Simulation summary

When a C atom (in C8H13Pt; bonded to 3 H and C) of reacted Pt(MeCp)Me3 (split into C8H13Pt (on Ge and Si) and CH3 (on Si)) on (100)-oriented Si0.5Ge0.5 with a bare surface (tilted dimers, p(2×2) superstructure) (adsorbed at an areal density of 0.82/nm²) is calculated with PBEsol ΔSCF on r2SCAN+rVV10 geometries (remark: its lab check passed, but had no case like this; one random arrangement of the alloy; other products may be lower), the C 1s binding energy (referenced to the vacuum level of the adsorbate-free surface, calibrated to one measured line) is 290.14 eV.

When a C atom (bonded to 3 H and Pt; C-Pt 2.03 Å; one of 2 alike) of intact adsorbed Pt(MeCp)Me3 on adsorbate-free β-Si3N4(0001) (adsorbed at an areal density of 0.67/nm²) is calculated with HSE06 ΔSCF on r2SCAN+rVV10 geometries (remark: its lab check passed, but had no case like this; the surface is metastable, as it has a lower form; partly dissociated, with a bond stretched by over 18%; at best metastable, as a reacted form is lower), the C 1s binding energy (referenced to the vacuum level of the adsorbate-free surface, calibrated to one measured line) is 289.36 eV.

We ran PBEsol ΔSCF on r2SCAN+rVV10 geometries on a C atom (bonded to N and 3 C; C-N 1.44 Å, C-C 1.53 to 1.54 Å) of intact adsorbed Mo(NtBu)2(NMe2)2 on a-Al2O3 with OH coverage of 7.2 nm⁻² (adsorbed at an areal density of 0.45/nm²) (remark: its lab check passed, but had no case like this; one small patch, and a learned potential made the glass; the surface is metastable, as it has a lower form; at best metastable, as a reacted form is lower; a bond of the surface opens) and found that its C 1s binding energy (referenced to the vacuum level of the adsorbate-free surface, calibrated to one measured line) is 291.82 eV.

When a C atom (bonded to 3 H and C; one of 2 alike) of intact adsorbed acetone on bare monoclinic ZrO2(-111) (coverage 0.75 per nm²) is calculated with r2SCAN ΔSCF on r2SCAN+rVV10 geometries (remark: its lab check passed, but had no case like this; a bond of the surface opens), the C 1s binding energy (referenced to the vacuum level of the adsorbate-free surface, calibrated to one measured line) is 289.44 eV.

We ran r2SCAN ΔSCF on r2SCAN+rVV10 geometries on a C atom (bonded to 3 H and N) of intact adsorbed HNEtMe on a-HfO2 with OH coverage of 6.7 nm⁻² (adsorbed at an areal density of 0.84/nm²) (remark: its lab check passed, but had no case like this; one small patch, and a learned potential made the glass) and found that its C 1s binding energy (referenced to the vacuum level of the adsorbate-free surface, calibrated to one measured line) is 290.45 eV.

When a C atom (in C6H10; bonded to 2 C, and to Si of the surface) of reacted 3-hexyne (turned into C7H13 (with CH3 from the slab, on Si)) on amorphous SiO2 with 2.1 OSiMe3 and 2.1 OH per nm² (coverage 0.69 per nm²) is calculated with r2SCAN ΔSCF on r2SCAN+rVV10 geometries (remark: its lab check passed, but had no case like this; one small patch, and a learned potential made the glass; the surface is metastable, as it has a lower form; other products may be lower), the C 1s binding energy (referenced to the vacuum level of the adsorbate-free surface, calibrated to one measured line) is 288.28 eV.

We ran r2SCAN ΔSCF on r2SCAN+rVV10 geometries on a C atom (bonded to 3 H and N; one of 4 alike) of intact adsorbed SiMe2(NMe2)2 on fluorinated hexagonal (wurtzite) ZnO(10-10) with a surface F density of 11.9 nm⁻² (adsorbed at an areal density of 0.75/nm²) (remark: its lab check passed, but had no case like this; the surface is metastable, as it has a lower form; a bond of the surface opens) and found that its C 1s binding energy (referenced to the vacuum level of the adsorbate-free surface, calibrated to one measured line) is 291.87 eV.

We ran r2SCAN ΔSCF on r2SCAN+rVV10 geometries on a C atom (in C2H6N; bonded to 3 H and N; C-N 1.45 Å; one of 2 alike) of the adsorbed product of the step Hf(NMe2)3* → Hf(NMe2)2* + NMe2* (earlier: Hf(NMe2)4 dissociates at its bond to NMe2) on clean amorphous InGaZnO4 surface (adsorbed at an areal density of 0.86/nm²) (remark: its lab check passed, but had no case like this; one small patch, and a learned potential made the glass; the product may have lower forms) and found that its C 1s binding energy (referenced to the vacuum level of the adsorbate-free surface, calibrated to one measured line) is 290.95 eV.